Calculated properties

## CaGeN2 (space group I-42d)
r²SCAN results
theoretical band-gap energy: 3.34 eV